First-principles data

With r2SCAN+rVV10, we obtain for a C atom (bonded to H, 2 C and Ru; one of 7 alike) of intact adsorbed Ru(EtCp)2 on fluorinated monoclinic HfO2(001), with 7.6 bridging F per nm² (coverage 0.95 per nm²) (remark: one of several forms of this termination; the surface is metastable, as it has a lower form) a d_C-H of 1.08 Å, a r(C-C) of 1.43 Å, a d_C-Ru of 2.18 Å and a vertical offset Δz from the highest non-H atom of the pre-adsorption surface of 5.1 Å.
Calculations on a Ga atom (with a share of the trapped electrons; neighbours O at 1.83, 1.91 and 1.94 Å; nearest metal Ga at 2.43 Å; 2.36 Å from the defect) at an O vacancy holding one H (charge -1; as H on metal; the missing O was bonded to 2 In and 1 Ga; nearest metals In at 1.6 Å, Ga at 2.4 Å, In at 2.4 Å, Ga at 2.8 Å and Zn at 3.1 Å) in a-InGaZnO (In:Ga:Zn = 2:3:1) with LAK on r2SCAN geometries (remark: such values missed their lab check; a learned potential made the glass; metals trap two of the electrons, and in HSE06 such forms are almost never as stable as charge +1) yield a NQCC C_Q for Ga-71 of -18.2 MHz and a quadrupole asymmetry parameter η of 0.34.
Calculations on a shorted capacitor of polar (Pca21) Hf0.5Zr0.5O2 (111) between Pt(111) electrodes (6 cation planes thick, ordered alloy, fcc Pt strained to fit the film, abrupt single-domain model, polarization counted from cubic fluorite, with Si in place of all the outermost cations at its top interface, polarized away from the top interface) with TASK on r2SCAN+rVV10 geometries (remark: not checked against measurements; an electrode reconstructed; rough, as the potential in the film isn't linear; the film became distorted at an interface; an electrode reconstructed in the reference capacitor) yield a top-contact Schottky barrier for electrons minus that of the stoichiometric contact of 1.27 eV.
Calculations on an H atom (neighbours Zn at 1.68 Å (which has 3 O), In at 1.98 Å (5 O); nearest O at 2.80 and 2.84 Å) at an O vacancy holding one H (charge -1; as H on metal; the missing O was bonded to 2 In, 1 Ga and 1 Zn; nearest metals Zn at 1.9 Å, In at 2.3 Å, In at 2.3 Å, Ga at 2.5 Å and In at 3.4 Å) in a-InGaZnO (In:Ga:Zn = 1:2:1) with HSE06 on r2SCAN geometries (remark: such values missed their lab check, which had only other elements; a learned potential made the glass; it may ionize in a larger cell; metals trap two of the electrons, and in HSE06 such forms are almost never as stable as charge +1) yield a quadrupolar coupling C_Q(²H) of 0.049 MHz and a quadrupole asymmetry parameter η of 0.65.
Calculations on the reaction Si-H + H2S → Si-SH + H2 of one molecule with one Si-H bond in hydrogenated amorphous Si network (H12Si108) in which 10% of the atoms are H (bond length 1.5 Å (site chosen for a low product energy), attacked Si bonded to 1 H and 3 Si, leaving H bonded to 1 Si) with r2SCAN+rVV10 (remark: this method missed its lab check on reaction energies; a learned potential made the glass; some cells of the glass have a lower form) yield a reaction Gibbs energy including by-product desorption to the gas phase at 25 °C and 1 bar of each gas of -0.59 eV, a reaction Gibbs energy including by-product desorption to the gas phase at 400 °C and 1 bar of each gas of -0.48 eV and a reaction Gibbs energy including by-product desorption to the gas phase at 900 °C and 1 bar of each gas of -0.36 eV.
With HSE06, we obtain for Mo_Ga in gallium arsenide (GaAs) (energetically preferred configuration in each charge state) a ΔE^f (q = -1, EF = Ev, hydrostatic, ΔV/V0 = -1.5%) of 15 meV, a ΔEf at -2% biaxial strain in the (001) plane, lowest-energy defect orientation, q = -1, EF = E_VBM of -66 meV and a formation energy at -1% strain under [110] uniaxial stress relative to the unstrained crystal, charge state -1, energetically most favourable orientation, Fermi level at the valence band maximum of -55 meV.
Calculations on Ag at the Cu(111)/W(110) coincidence interface (one solute per 1.11 nm² of interface, lattice-matched at 10:8 surface cells with a 5.3° twist, mismatch strain of -0.3% and -2.3% taken up by W) with PBEsol (remark: the same calculation in r2SCAN missed its lab check; an idealized interface, with no sites tried inside the W; the conductor would break within itself first) yield a change in ideal work of separation per segregant atom, Rice-Wang thermodynamic model, segregant on the Cu fracture surface (negative if embrittling) of -0.48 eV.
With PBEsol on HSE06 geometries, we obtain for the (S_N + Mn_Ga) complex in gallium nitride (GaN) (charge 0, spin 5/2, about Cs symmetry, nucleus: Ga with 4 N at 1.91 to 1.96 Å, 3.22 Å from the atom with the most spin, mean of 2 alike) (remark: the isotropic part lacks core polarization) a Fermi contact term for ⁶⁹Ga of 14.2 MHz and an axial hyperfine coupling constant b of ⁶⁹Ga (with A∥ = a + 2b) of 0.81 MHz.
With RPBE on r2SCAN geometries, we obtain for Fe_W in tungsten disilicide (WSi2) (I4/mmm, tetragonal) (remark: not checked against measurements; may not be converged with the cell's size) a solution energy of Fe relative to bulk Fe and bulk W of 0.93 eV.
Calculations on a Cl atom (bonded to Ta; Cl-Ta 2.33 Å) of intact adsorbed TaCl5 on amorphous Al2O3 with 7.2 F atoms/nm² (at a coverage of 0.90/nm²) with HSE06 ΔSCF on r2SCAN+rVV10 geometries (remark: not checked against measurements; one small patch, and a learned potential made the glass; the surface is metastable, as it has a lower form; a bond of the surface opens) yield a core-level Cl 2p3/2 binding-energy shift relative to Cl bonded to Ta in gaseous TaCl5, a mean over 5 such atoms of -1.20 eV.
With PBE0-D3(BJ) on r2SCAN+rVV10 geometries, we obtain for the reaction Si-O + HCl → Si-Cl + H-O of one molecule with one Si-O bond in low-density amorphous form of SiO2 (attack at the Si of one SiO4 unit, 1.63 Å bond taken as typical, leaving O shared by 2 Si with a bridging angle of 127°) (remark: the same calculation in r2SCAN+rVV10 missed its lab check on reaction energies; the glass is a bond-switching model) a reaction energy ΔE referenced to the isolated molecule and the bare glass, negative if favorable of 1.02 eV.
With PBEsol + Landauer transport, we obtain for Ni at the Σ3 (112)[1-10] symmetric tilt grain boundary in fcc Al (interstitial, 1.28 solute atoms per nm²) (remark: the same calculation in r2SCAN missed its lab check on pure metals' clean boundaries; the solute changed the boundary's structure; may not be converged) a RA_doped − RA_clean of 0.071 fΩ m², an area-specific resistance of 0.366 fΩ m², a mean electron reflectivity of 35.4 % and a G/A (Landauer) of 0.9650 ×10¹⁵ S/m².